According to ωB97X-D3(BJ), gaseous Au(C2H4) (name: (ethylene)gold) has a center–ligand internuclear distance R(Au–C) of 2.423 Å.

At the ωB97X-D3(BJ) level, gaseous AuMe(PMe3)⁺ (doublet, cation of: methyl(trimethylphosphine)gold) shows a center–ligand internuclear distance R(Au–C) of 2.237 Å, an Au–P separation of 2.291 Å and a C–Au–P angle of 178 deg.

According to ωB97X-D3(BJ), gaseous Au(CO)⁻ (singlet, anion of: carbonylgold) has an Au–C separation of 2.827 Å.

According to ωB97X-D3(BJ), gaseous Au(CNMe)⁺ (singlet, cation of: (methyl isocyanide)gold) has a center–ligand internuclear distance R(Au–C) of 1.962 Å.